{"compound": "LaMg2GeN", "space_group": "Cmcm", "method": "r2SCAN meta-GGA", "absorption cross section per unit volume of a small sphere in water from 400 to 700 nm [μm²/μm³]": 11, "absorption cross section per unit volume of a small sphere in water from 700 to 1350 nm [μm²/μm³]": 2.0}
{"compound": "Pd8GaTe2 (palladium gallium telluride)", "space_group": "C2/m", "method": "r2SCAN meta-GGA", "absorption cross section per unit volume of a small sphere in water from 400 to 700 nm [μm²/μm³]": 20, "absorption cross section per unit volume of a small sphere in water from 700 to 1350 nm [μm²/μm³]": 5.8}
{"compound": "intermetallic La3Cu8Ga3", "space_group": "C2/m", "method": "r2SCAN meta-GGA", "absorption cross section per unit volume of a small sphere in water from 400 to 700 nm [μm²/μm³]": 19, "absorption cross section per unit volume of a small sphere in water from 700 to 1350 nm [μm²/μm³]": 5.0}
{"compound": "intermetallic BaIrAgGa2", "space_group": "P4/mmm", "method": "r2SCAN meta-GGA", "absorption cross section per unit volume of a small sphere in water from 400 to 700 nm [μm²/μm³]": 8.7, "absorption cross section per unit volume of a small sphere in water from 700 to 1350 nm [μm²/μm³]": 2.5}
{"compound": "HfRh2P2", "space_group": "P-3m1", "method": "r2SCAN meta-GGA", "absorption cross section per unit volume of a small sphere in water from 400 to 700 nm [μm²/μm³]": 14, "absorption cross section per unit volume of a small sphere in water from 700 to 1350 nm [μm²/μm³]": 7.2}
{"compound": "intermetallic PtIn4Ga", "space_group": "I41/amd", "method": "r2SCAN meta-GGA", "absorption cross section per unit volume of a small sphere in water from 400 to 700 nm [μm²/μm³]": 9.2, "absorption cross section per unit volume of a small sphere in water from 700 to 1350 nm [μm²/μm³]": 4.4}
{"compound": "ScTe2 (scandium telluride)", "space_group": "C2/m", "method": "r2SCAN+rVV10", "absorption cross section per unit volume of a small sphere in water from 400 to 700 nm [μm²/μm³]": 8.7, "absorption cross section per unit volume of a small sphere in water from 700 to 1350 nm [μm²/μm³]": 2.4}
{"compound": "Sc3HfAs4 (scandium hafnium arsenide)", "space_group": "Cmmm", "method": "r2SCAN meta-GGA", "absorption cross section per unit volume of a small sphere in water from 400 to 700 nm [μm²/μm³]": 12, "absorption cross section per unit volume of a small sphere in water from 700 to 1350 nm [μm²/μm³]": 8.0}